Relaxed structures from a DFT study of Cr at the (20-21)[1-210] symmetric tilt grain boundary in hcp Ru

They can include metastable forms and reference structures, such as a clean host or a free molecule. Learned potentials proposed many of the starting structures, and made any amorphous part.

A periodic cell (CrRu131, net moment 2 μB), relaxed in r2SCAN with the first 18 atoms held:
132
Lattice="8.1123 0 0 -4.0562 8.8405 0 0 0 25.0707" pbc="T T T"
Ru 1.352 1.648 0
Ru 4.056 1.648 0
Ru 6.76 1.648 0
Ru -1.352 8.221 0
Ru 1.352 8.221 0
Ru 4.056 8.221 0
Ru -1.352 4.112 1.175
Ru 1.352 4.112 1.175
Ru 4.056 4.112 1.175
Ru -2.704 6.351 1.331
Ru 0 6.351 1.331
Ru 2.704 6.351 1.331
Ru -2.704 6.351 23.74
Ru 0 6.351 23.74
Ru 2.704 6.351 23.74
Ru -1.352 4.112 23.895
Ru 1.352 4.112 23.895
Ru 4.056 4.112 23.895
Ru 1.349 0.003 2.205
Ru 4.053 0.002 2.205
Ru 6.757 0.002 2.205
Ru 0 2.246 2.367
Ru 2.704 2.247 2.366
Ru 5.408 2.246 2.366
Ru -0.002 4.712 3.388
Ru 2.701 4.712 3.388
Ru 5.407 4.712 3.388
Ru -1.353 6.992 3.519
Ru 1.351 6.992 3.519
Ru 4.055 6.991 3.52
Ru -0.003 0.611 4.481
Ru 2.701 0.61 4.482
Ru 5.405 0.611 4.481
Ru 1.352 2.861 4.659
Ru 4.056 2.862 4.66
Ru 6.76 2.861 4.659
Ru -1.357 5.349 5.615
Ru 1.349 5.349 5.615
Ru 4.052 5.35 5.617
Ru -2.705 7.608 5.804
Ru 0.001 7.609 5.804
Ru 2.705 7.608 5.804
Ru 1.348 1.226 6.73
Ru 4.052 1.227 6.73
Ru 6.756 1.226 6.73
Ru 0.001 3.485 6.917
Ru 2.705 3.486 6.917
Ru 5.409 3.486 6.917
Ru -2.704 5.975 7.877
Ru -0.003 5.972 7.876
Ru 2.698 5.975 7.877
Ru -1.352 8.226 8.053
Ru 1.351 8.226 8.053
Ru 4.056 8.224 8.054
Ru -0.004 1.838 9.018
Ru 2.701 1.847 9.014
Ru 5.404 1.848 9.014
Ru -1.354 4.115 9.144
Ru 1.35 4.115 9.144
Ru 4.054 4.122 9.15
Ru -1.358 6.584 10.157
Ru 1.352 6.585 10.158
Ru 4.053 6.586 10.171
Ru -2.701 8.828 10.334
Ru -0.001 8.835 10.329
Ru 2.7 8.827 10.333
Ru 1.348 2.482 11.202
Ru 4.051 2.478 11.205
Ru 6.753 2.482 11.202
Ru -0.002 4.716 11.376
Ru 2.7 4.725 11.359
Ru 5.409 4.725 11.359
Ru -0.001 0.617 12.536
Ru 2.69 0.629 12.536
Ru 5.419 0.63 12.536
Ru -2.702 7.192 12.535
Cr -0.005 7.174 12.535
Ru 2.693 7.193 12.534
Ru -0.001 4.718 13.696
Ru 2.701 4.727 13.713
Ru 5.41 4.727 13.713
Ru 1.351 2.483 13.868
Ru 4.053 2.479 13.865
Ru 6.756 2.483 13.868
Ru -2.701 8.828 14.737
Ru 0 8.835 14.742
Ru 2.7 8.828 14.737
Ru -1.357 6.586 14.914
Ru 1.353 6.586 14.914
Ru 4.055 6.587 14.901
Ru -1.353 4.116 15.927
Ru 1.351 4.116 15.927
Ru 4.055 4.122 15.921
Ru -0.002 1.838 16.053
Ru 2.703 1.848 16.056
Ru 5.407 1.848 16.056
Ru -1.352 8.227 17.019
Ru 1.351 8.227 17.018
Ru 4.056 8.225 17.018
Ru -2.703 5.976 17.193
Ru -0.002 5.973 17.194
Ru 2.699 5.976 17.194
Ru 0.001 3.486 18.154
Ru 2.705 3.487 18.154
Ru 5.409 3.487 18.154
Ru 1.349 1.227 18.341
Ru 4.054 1.228 18.34
Ru 6.758 1.227 18.341
Ru -2.704 7.609 19.267
Ru 0.001 7.61 19.267
Ru 2.705 7.609 19.267
Ru -1.356 5.35 19.455
Ru 1.35 5.35 19.456
Ru 4.054 5.351 19.453
Ru 1.353 2.861 20.412
Ru 4.057 2.862 20.411
Ru 6.761 2.861 20.412
Ru -0.001 0.611 20.589
Ru 2.703 0.611 20.589
Ru 5.407 0.611 20.589
Ru -1.353 6.993 21.553
Ru 1.351 6.993 21.553
Ru 4.055 6.992 21.551
Ru -0.001 4.713 21.682
Ru 2.702 4.713 21.682
Ru 5.408 4.713 21.682
Ru -0.001 2.247 22.703
Ru 2.703 2.247 22.704
Ru 5.407 2.247 22.704
Ru 1.35 0.003 22.866
Ru 4.054 0.003 22.866
Ru 6.758 0.003 22.866

A slab (CrRu131, net moment 0.2 μB), relaxed in r2SCAN with the first 18 atoms held:
132
Lattice="8.1123 0 0 -4.0562 8.8405 0 0 0 36.81" pbc="T T F"
Ru -2.703 6.355 17.641
Ru 0.001 6.355 17.641
Ru 2.705 6.355 17.641
Ru -1.351 4.115 17.792
Ru 1.353 4.115 17.792
Ru 4.057 4.115 17.792
Ru 1.353 1.653 18.969
Ru 4.057 1.653 18.969
Ru 6.761 1.653 18.969
Ru -1.351 8.226 18.97
Ru 1.353 8.226 18.97
Ru 4.057 8.226 18.97
Ru -1.351 4.113 20.148
Ru 1.353 4.113 20.148
Ru 4.057 4.113 20.148
Ru -2.703 6.352 20.296
Ru 0.001 6.352 20.296
Ru 2.705 6.352 20.296
Ru 0.001 0.595 6.499
Ru 2.705 0.595 6.501
Ru 5.408 0.595 6.501
Ru -2.708 7.223 6.694
Ru -0.002 7.222 6.692
Ru 2.705 7.223 6.694
Ru 0.002 4.713 7.569
Ru 2.707 4.714 7.569
Ru 5.41 4.714 7.569
Ru 1.356 2.494 7.723
Ru 4.059 2.493 7.722
Ru 6.763 2.494 7.723
Ru -2.704 8.825 8.64
Ru 0 8.824 8.64
Ru 2.705 8.825 8.64
Ru -1.354 6.584 8.839
Ru 1.351 6.584 8.839
Ru 4.055 6.585 8.839
Ru -1.352 4.135 9.764
Ru 1.353 4.135 9.764
Ru 4.057 4.135 9.764
Ru 0 1.865 9.946
Ru 2.704 1.865 9.946
Ru 5.408 1.865 9.946
Ru -1.351 8.227 10.924
Ru 1.353 8.227 10.924
Ru 4.057 8.227 10.924
Ru -2.704 5.962 11.106
Ru 0 5.962 11.106
Ru 2.704 5.961 11.106
Ru 0.002 3.489 12.049
Ru 2.706 3.489 12.049
Ru 5.41 3.489 12.049
Ru 1.351 1.235 12.228
Ru 4.055 1.235 12.228
Ru 6.759 1.235 12.228
Ru -2.703 7.613 13.176
Ru 0.001 7.613 13.176
Ru 2.705 7.613 13.176
Ru -1.354 5.352 13.357
Ru 1.35 5.352 13.357
Ru 4.054 5.352 13.357
Ru 1.353 2.867 14.298
Ru 4.057 2.867 14.298
Ru 6.761 2.867 14.298
Ru 0 0.617 14.487
Ru 2.704 0.616 14.487
Ru 5.408 0.617 14.487
Ru -1.352 6.998 15.449
Ru 1.352 6.998 15.449
Ru 4.056 6.998 15.449
Ru 0.001 4.714 15.584
Ru 2.705 4.714 15.584
Ru 5.409 4.714 15.584
Ru 0 2.251 16.598
Ru 2.705 2.251 16.598
Ru 5.409 2.251 16.598
Ru 1.351 0.008 16.763
Ru 4.055 0.007 16.762
Ru 6.759 0.007 16.762
Ru 1.351 0.005 21.171
Ru 4.056 0.005 21.171
Ru 6.758 0.005 21.171
Ru -0.001 2.249 21.342
Ru 2.705 2.249 21.342
Ru 5.408 2.251 21.346
Ru 0.001 4.719 22.356
Ru 2.704 4.719 22.356
Ru 5.409 4.718 22.357
Ru -1.351 6.998 22.491
Ru 1.352 6.997 22.492
Ru 4.056 6.998 22.49
Ru 0 0.612 23.45
Ru 2.703 0.612 23.45
Ru 5.408 0.611 23.452
Ru 1.353 2.864 23.625
Ru 4.055 2.866 23.629
Ru 6.763 2.866 23.629
Ru 1.351 5.348 24.588
Ru -1.354 5.351 24.587
Ru 4.055 5.351 24.587
Ru -2.703 7.604 24.765
Ru 0.002 7.607 24.766
Ru 2.705 7.607 24.765
Ru 1.351 1.235 25.692
Ru 4.057 1.23 25.695
Ru 6.758 1.23 25.695
Ru 0.006 3.498 25.884
Ru 2.698 3.499 25.884
Ru 5.408 3.492 25.878
Ru -2.704 5.972 26.862
Ru 0.008 5.964 26.875
Ru 2.696 5.964 26.875
Ru -1.351 8.242 27.04
Ru 1.352 8.23 27.044
Ru 4.056 8.243 27.04
Ru 5.407 1.849 27.957
Ru 0.008 1.866 27.962
Ru 2.694 1.866 27.962
Ru -1.35 4.094 28.169
Cr 1.352 4.071 28.199
Ru 4.054 4.094 28.169
Ru -1.352 6.606 29.079
Ru 1.356 6.588 29.08
Ru 4.063 6.605 29.079
Ru -2.702 8.829 29.23
Ru 0.001 8.821 29.231
Ru 2.706 8.822 29.231
Ru 1.35 2.501 30.089
Ru 4.055 2.485 30.104
Ru 6.758 2.485 30.105
Ru 0.02 4.697 30.266
Ru 2.685 4.698 30.267
Ru 5.408 4.701 30.298

A slab (CrRu131, net moment 0.4 μB), relaxed in r2SCAN with the first 18 atoms held:
132
Lattice="8.1123 0 0 -4.0562 8.8405 0 0 0 36.81" pbc="T T F"
Ru -2.703 6.355 17.641
Ru 0.001 6.355 17.641
Ru 2.705 6.355 17.641
Ru -1.351 4.115 17.792
Ru 1.353 4.115 17.792
Ru 4.057 4.115 17.792
Ru 1.353 1.653 18.969
Ru 4.057 1.653 18.969
Ru 6.761 1.653 18.969
Ru -1.351 8.226 18.97
Ru 1.353 8.226 18.97
Ru 4.057 8.226 18.97
Ru -1.351 4.113 20.148
Ru 1.353 4.113 20.148
Ru 4.057 4.113 20.148
Ru -2.703 6.352 20.296
Ru 0.001 6.352 20.296
Ru 2.705 6.352 20.296
Ru 0.001 0.595 6.501
Ru 2.704 0.595 6.501
Ru 5.409 0.595 6.499
Ru -2.706 7.222 6.691
Ru 0.001 7.223 6.694
Ru 2.7 7.223 6.694
Ru 0.003 4.714 7.569
Ru 2.706 4.714 7.569
Ru 5.411 4.713 7.569
Ru 1.355 2.493 7.722
Ru 4.059 2.494 7.723
Ru 6.764 2.494 7.723
Ru -2.704 8.824 8.64
Ru 0 8.825 8.64
Ru 2.704 8.825 8.64
Ru -1.353 6.584 8.839
Ru 1.351 6.585 8.839
Ru 4.055 6.584 8.839
Ru -1.351 4.135 9.764
Ru 1.353 4.135 9.764
Ru 4.057 4.135 9.764
Ru 0 1.865 9.946
Ru 2.704 1.865 9.946
Ru 5.408 1.866 9.946
Ru -1.351 8.227 10.924
Ru 1.353 8.227 10.924
Ru 4.057 8.227 10.924
Ru -2.704 5.962 11.106
Ru 0 5.962 11.106
Ru 2.704 5.962 11.106
Ru 0.002 3.489 12.049
Ru 2.706 3.489 12.049
Ru 5.41 3.489 12.049
Ru 1.351 1.235 12.228
Ru 4.055 1.235 12.228
Ru 6.759 1.235 12.228
Ru -2.703 7.613 13.176
Ru 0.001 7.613 13.176
Ru 2.705 7.613 13.176
Ru -1.354 5.352 13.357
Ru 1.35 5.352 13.357
Ru 4.054 5.352 13.357
Ru 1.353 2.867 14.298
Ru 4.057 2.867 14.298
Ru 6.761 2.867 14.298
Ru 0 0.617 14.487
Ru 2.704 0.617 14.487
Ru 5.408 0.617 14.487
Ru -1.352 6.998 15.449
Ru 1.352 6.998 15.449
Ru 4.056 6.998 15.449
Ru 0.001 4.715 15.584
Ru 2.705 4.715 15.584
Ru 5.409 4.715 15.584
Ru 0 2.251 16.598
Ru 2.704 2.251 16.598
Ru 5.409 2.251 16.598
Ru 1.351 0.008 16.763
Ru 4.055 0.008 16.763
Ru 6.759 0.008 16.763
Ru 1.351 0.005 21.171
Ru 4.056 0.006 21.174
Ru 6.759 0.005 21.171
Ru 0 2.249 21.342
Ru 2.704 2.249 21.342
Ru 5.408 2.249 21.342
Ru 0.001 4.718 22.357
Ru 2.704 4.717 22.356
Ru 5.41 4.717 22.356
Ru -1.352 6.998 22.491
Ru 1.353 6.997 22.491
Ru 4.056 6.995 22.492
Ru 0 0.611 23.45
Ru 2.701 0.612 23.452
Ru 5.41 0.612 23.452
Ru 1.352 2.863 23.627
Ru 4.057 2.863 23.625
Ru 6.763 2.863 23.627
Ru 4.055 5.349 24.586
Ru -1.355 5.353 24.586
Ru 1.352 5.353 24.586
Ru -2.704 7.604 24.768
Ru 0.001 7.604 24.766
Ru 2.706 7.604 24.769
Ru 1.351 1.231 25.704
Ru 4.055 1.228 25.693
Ru 6.76 1.23 25.705
Ru 0 3.491 25.886
Ru 2.703 3.491 25.876
Ru 5.41 3.491 25.876
Ru -2.704 5.97 26.864
Ru 0 5.964 26.867
Ru 2.704 5.969 26.864
Ru -1.351 8.24 27.043
Ru 1.352 8.241 27.043
Ru 4.056 8.255 27.055
Cr -0.002 1.863 27.96
Ru 2.699 1.854 27.951
Ru 5.41 1.854 27.951
Ru -1.343 4.088 28.16
Ru 1.342 4.089 28.16
Ru 4.056 4.093 28.167
Ru -1.351 6.602 29.087
Ru 1.357 6.602 29.087
Ru 4.059 6.609 29.086
Ru -2.709 8.835 29.227
Ru 0.002 8.825 29.234
Ru 2.713 8.835 29.226
Ru 1.317 2.466 30.085
Ru 4.054 2.475 30.106
Ru 6.79 2.467 30.085
Ru 0 4.706 30.292
Ru 2.705 4.692 30.299
Ru 5.407 4.693 30.299

A slab (CrRu131, net moment 1 μB), relaxed in r2SCAN with the first 18 atoms held:
132
Lattice="8.1123 0 0 -4.0562 8.8405 0 0 0 36.81" pbc="T T F"
Ru -2.703 6.355 17.641
Ru 0.001 6.355 17.641
Ru 2.705 6.355 17.641
Ru -1.351 4.115 17.792
Ru 1.353 4.115 17.792
Ru 4.057 4.115 17.792
Ru 1.353 1.653 18.969
Ru 4.057 1.653 18.969
Ru 6.761 1.653 18.969
Ru -1.351 8.226 18.97
Ru 1.353 8.226 18.97
Ru 4.057 8.226 18.97
Ru -1.351 4.113 20.148
Ru 1.353 4.113 20.148
Ru 4.057 4.113 20.148
Ru -2.703 6.352 20.296
Ru 0.001 6.352 20.296
Ru 2.705 6.352 20.296
Ru 0 0.594 6.5
Ru 2.694 0.61 6.511
Ru 5.421 0.61 6.512
Cr -0.002 7.151 6.583
Ru -2.719 7.219 6.692
Ru 2.715 7.221 6.691
Ru 0.002 4.697 7.583
Ru 2.697 4.722 7.573
Ru 5.418 4.721 7.572
Ru 1.357 2.487 7.718
Ru 4.058 2.481 7.722
Ru 6.76 2.488 7.718
Ru -2.699 8.822 8.641
Ru 0 8.827 8.622
Ru 2.7 8.823 8.642
Ru 4.055 6.582 8.842
Ru -1.358 6.582 8.853
Ru 1.355 6.583 8.854
Ru -1.352 4.121 9.765
Ru 1.353 4.122 9.765
Ru 4.057 4.127 9.765
Ru 0 1.859 9.947
Ru 2.705 1.864 9.945
Ru 5.408 1.864 9.945
Ru -1.35 8.228 10.926
Ru 1.351 8.228 10.926
Ru 4.057 8.228 10.927
Ru -2.699 5.965 11.1
Ru 0 5.963 11.101
Ru 2.7 5.964 11.101
Ru 2.706 3.492 12.048
Ru 5.41 3.492 12.048
Ru 0.002 3.489 12.052
Ru 1.352 1.235 12.227
Ru 4.055 1.235 12.229
Ru 6.758 1.235 12.227
Ru -2.703 7.612 13.174
Ru 0.001 7.613 13.177
Ru 2.705 7.613 13.174
Ru -1.355 5.351 13.359
Ru 1.351 5.352 13.358
Ru 4.054 5.353 13.355
Ru 1.353 2.866 14.299
Ru 4.057 2.868 14.299
Ru 6.761 2.866 14.299
Ru 0 0.615 14.487
Ru 2.704 0.616 14.487
Ru 5.408 0.616 14.487
Ru 1.352 6.998 15.45
Ru 4.056 6.997 15.448
Ru -1.352 6.998 15.45
Ru 0.001 4.715 15.583
Ru 2.703 4.715 15.583
Ru 5.41 4.715 15.583
Ru 0 2.25 16.598
Ru 2.705 2.251 16.599
Ru 5.408 2.251 16.599
Ru 1.351 0.008 16.762
Ru 4.055 0.007 16.763
Ru 6.759 0.008 16.762
Ru 1.351 0.005 21.171
Ru 4.055 0.005 21.171
Ru 6.759 0.005 21.171
Ru 0 2.25 21.343
Ru 2.704 2.249 21.343
Ru 5.408 2.249 21.343
Ru 0.001 4.718 22.356
Ru 2.705 4.718 22.356
Ru 5.409 4.718 22.356
Ru -1.352 6.997 22.492
Ru 1.352 6.997 22.492
Ru 4.056 6.997 22.491
Ru -0.001 0.612 23.451
Ru 2.704 0.612 23.451
Ru 5.408 0.612 23.451
Ru 1.353 2.864 23.625
Ru 4.057 2.864 23.626
Ru 6.761 2.864 23.625
Ru -1.353 5.35 24.587
Ru 1.351 5.35 24.586
Ru 4.055 5.35 24.586
Ru -2.703 7.605 24.767
Ru 0.001 7.605 24.767
Ru 2.706 7.605 24.767
Ru 1.351 1.231 25.696
Ru 4.056 1.231 25.696
Ru 6.76 1.231 25.695
Ru 0 3.496 25.881
Ru 2.705 3.496 25.881
Ru 5.409 3.496 25.88
Ru -2.704 5.972 26.867
Ru 0 5.972 26.867
Ru 2.704 5.972 26.867
Ru -1.351 8.244 27.044
Ru 1.353 8.244 27.045
Ru 4.057 8.244 27.044
Ru -0.001 1.856 27.967
Ru 2.703 1.856 27.967
Ru 5.407 1.856 27.967
Ru -1.352 4.096 28.168
Ru 1.352 4.095 28.168
Ru 4.056 4.096 28.168
Ru -1.348 6.605 29.089
Ru 1.356 6.603 29.09
Ru 4.06 6.605 29.089
Ru -2.702 8.824 29.237
Ru 0.003 8.825 29.237
Ru 2.706 8.825 29.237
Ru 1.35 2.489 30.115
Ru 4.057 2.49 30.113
Ru 6.756 2.49 30.113
Ru 0.001 4.703 30.306
Ru 2.704 4.703 30.306
Ru 5.409 4.703 30.307

A slab (CrRu131, net moment 1.2 μB), relaxed in r2SCAN with the first 18 atoms held:
132
Lattice="8.1123 0 0 -4.0562 8.8405 0 0 0 36.81" pbc="T T F"
Ru -2.703 6.355 17.641
Ru 0.001 6.355 17.641
Ru 2.705 6.355 17.641
Ru -1.351 4.115 17.792
Ru 1.353 4.115 17.792
Ru 4.057 4.115 17.792
Ru 1.353 1.653 18.969
Ru 4.057 1.653 18.969
Ru 6.761 1.653 18.969
Ru -1.351 8.226 18.97
Ru 1.353 8.226 18.97
Ru 4.057 8.226 18.97
Ru -1.351 4.113 20.148
Ru 1.353 4.113 20.148
Ru 4.057 4.113 20.148
Ru -2.703 6.352 20.296
Ru 0.001 6.352 20.296
Ru 2.705 6.352 20.296
Ru 0 0.595 6.501
Ru 2.705 0.595 6.499
Ru 5.41 0.595 6.501
Ru -2.703 7.223 6.694
Ru -0.004 7.223 6.694
Ru 2.703 7.222 6.691
Ru 0.002 4.714 7.569
Ru 2.706 4.713 7.569
Ru 5.411 4.714 7.569
Ru 1.355 2.494 7.723
Ru 4.06 2.494 7.723
Ru 6.763 2.493 7.722
Ru -2.704 8.825 8.64
Ru 0 8.825 8.64
Ru 2.704 8.824 8.64
Ru -1.353 6.585 8.839
Ru 1.351 6.584 8.839
Ru 4.055 6.584 8.839
Ru -1.352 4.135 9.764
Ru 1.353 4.135 9.764
Ru 4.057 4.135 9.764
Ru 0 1.865 9.946
Ru 2.704 1.865 9.946
Ru 5.409 1.865 9.946
Ru -1.351 8.227 10.924
Ru 1.353 8.227 10.924
Ru 4.057 8.227 10.924
Ru -2.704 5.961 11.106
Ru 0 5.962 11.106
Ru 2.704 5.962 11.106
Ru 0.002 3.489 12.049
Ru 2.706 3.489 12.049
Ru 5.41 3.489 12.049
Ru 1.351 1.235 12.228
Ru 4.055 1.235 12.228
Ru 6.759 1.235 12.228
Ru -2.703 7.613 13.176
Ru 0.001 7.613 13.176
Ru 2.705 7.613 13.176
Ru -1.354 5.352 13.357
Ru 1.35 5.352 13.357
Ru 4.054 5.352 13.356
Ru 1.353 2.867 14.298
Ru 4.057 2.867 14.298
Ru 6.761 2.867 14.298
Ru 0 0.617 14.487
Ru 2.704 0.617 14.487
Ru 5.408 0.616 14.487
Ru -1.352 6.998 15.449
Ru 1.352 6.998 15.449
Ru 4.056 6.998 15.449
Ru 0.001 4.715 15.583
Ru 2.705 4.715 15.584
Ru 5.409 4.714 15.584
Ru 0 2.251 16.598
Ru 2.705 2.251 16.598
Ru 5.409 2.251 16.598
Ru 1.351 0.007 16.763
Ru 4.055 0.007 16.763
Ru 6.759 0.007 16.763
Ru 1.351 0.005 21.171
Ru 4.055 0.005 21.17
Ru 6.76 0.005 21.171
Ru 0 2.25 21.343
Ru 2.704 2.249 21.343
Ru 5.408 2.249 21.342
Ru 0.001 4.718 22.356
Ru 2.705 4.719 22.358
Ru 5.408 4.719 22.358
Ru -1.352 6.997 22.491
Ru 1.353 6.997 22.491
Ru 4.056 6.997 22.491
Ru -0.001 0.611 23.45
Ru 2.705 0.612 23.452
Ru 5.407 0.612 23.452
Ru 1.355 2.864 23.624
Ru 4.058 2.865 23.63
Ru 6.76 2.864 23.624
Ru 4.055 5.347 24.588
Ru -1.354 5.352 24.586
Ru 1.351 5.352 24.585
Ru -2.704 7.605 24.767
Ru 0.001 7.604 24.768
Ru 2.706 7.605 24.768
Ru 1.35 1.231 25.693
Ru 4.056 1.229 25.699
Ru 6.761 1.23 25.693
Ru 0 3.498 25.878
Ru 2.702 3.498 25.887
Ru 5.412 3.498 25.886
Ru -2.702 5.971 26.874
Ru 0 5.969 26.877
Ru 2.702 5.971 26.874
Ru -1.351 8.244 27.035
Ru 1.351 8.244 27.036
Ru 4.057 8.246 27.043
Ru -0.001 1.859 27.954
Ru 2.699 1.851 27.965
Ru 5.412 1.851 27.965
Ru -1.339 4.088 28.155
Ru 1.34 4.088 28.154
Ru 4.057 4.08 28.179
Ru -1.355 6.613 29.086
Ru 1.357 6.613 29.087
Ru 4.057 6.613 29.088
Ru -2.7 8.827 29.239
Ru 0.001 8.819 29.233
Ru 2.704 8.827 29.238
Ru 1.309 2.488 30.121
Ru 4.055 2.454 30.131
Ru 6.799 2.487 30.121
Ru 2.724 4.671 30.295
Ru 5.39 4.673 30.296
Cr 0.001 4.771 30.367
